We ran rev-vdW-DF2 on COOH adsorbed on the (101̄5) surface of Ru precovered with 1.2 chd per nm² (1.69 nm² cell, chd: 1,3-cyclohexadiene) (remark: this method missed its lab check on clean surfaces; the clean surface's cell may differ in width) and found that its ΔΔE_ads vs. clean surface (positive = weaker binding) is 0.06 eV.
When SiH₂I₂ on Si-terminated Mo₃Si(110) with 7.4 Br atoms per nm² preadsorbed (supercell area of 1.35 nm²) is calculated with optB88-vdW//rev-vdW-DF2 (remark: the same calculation in rev-vdW-DF2 missed its lab check on clean surfaces; an adsorbed state may be short-lived; it may split as it lands; it binds differently on the clean surface), the ΔΔE_ads vs. clean surface (positive = weaker binding) is 1.20 eV.
When COOH adsorbed on Rh(211) precovered with 1.7 (EtCp) per nm² (1.78 nm² cell) is calculated with RPBE//rev-vdW-DF2 (remark: the same calculation in rev-vdW-DF2 missed its lab check on clean surfaces; the clean surface's cell may differ in width), the ΔΔE_ads vs. clean surface (positive = weaker binding) is -0.15 eV.
We ran RPBE//rev-vdW-DF2 on HCOOH adsorbed on Mo(110) precovered with 2.9 (CH3)3CN per nm² (1.75 nm² cell) (remark: the same calculation in rev-vdW-DF2 missed its lab check on clean surfaces; the clean surface's cell may differ in width) and found that its ΔΔE_ads vs. clean surface (positive = weaker binding) is 0.80 eV.